DFT results

## elementary step cyclo[CCCH2CHCHCHCHCH]* → cyclo[CCCH2CHCCHCHCH]* + H* on the Rh(100) surface
RPBE//rev-vdW-DF2 results
remark: not checked against measurements
reaction energy with each species adsorbed separately: 0.11 eV

## dissociation of adsorbed OH into adsorbed H and O on Ir(100)
rev-vdW-DF2 results
remark: not checked against measurements
reaction energy with each species adsorbed separately: 0.02 eV

## the reaction CH3O* → CH3* + O* on Hf/N-terminated HfN(100)
rev-vdW-DF2 results
remark: not checked against measurements
reaction energy with each species adsorbed separately: -0.44 eV

## splitting of Mo(PF3)6* into Mo(PF3)5* and PF3* on the (110) face of molybdenum with preadsorbed iodine at 3.4 × 10¹⁴ cm⁻², 1.75 nm² cell
r2SCAN+rVV10//rev-vdW-DF2 results
remark: this method puts whole depositions too far uphill; a ligand is bound by another atom than usual; an adsorbed state may be short-lived
reaction energy with each species adsorbed separately: -2.40 eV

## step CH3N(CH3)CHC(CH3)O* → N(CH3)2* + CH3C(CH)O* on the (001) surface of η2-CuAl (b < c < a) with Al/Cu termination
RPBE//rev-vdW-DF2 results
remark: not checked against measurements
reaction energy with each species adsorbed separately: -0.94 eV

## adsorbed Al(CH3)3 splitting into adsorbed Al(CH3)2 and adsorbed CH3 on the Al-terminated (110) facet of Al3Ta, precovered with 8.6 CH3O nm⁻², 1.4 nm² cell
r2SCAN+rVV10//rev-vdW-DF2 results
remark: this method puts whole depositions too far uphill; an adsorbed state may be short-lived; the surface itself rearranges; the layer rearranges into a higher form than its reference, and a lower one may exist; the layer has a lower arrangement that the search missed
reaction energy with each species adsorbed separately: 0.42 eV

## SiH3(a) → SiH2(a) + H(a) on the Pt(111) facet
rev-vdW-DF2 results
remark: not checked against measurements
reaction energy with each species adsorbed separately: -1.05 eV

## the reaction HBr* → Br* + H* on Al-terminated D023-ZrAl3(110)
r2SCAN+rVV10//rev-vdW-DF2 results
remark: not checked against measurements
reaction energy with each species adsorbed separately: -2.06 eV